First-principles data

[strained cells' stresses (r²SCAN+rVV10)] tetragonal Cd2SiS4 in I-42m: longitudinal modulus, as AMSET was given it = 58 GPa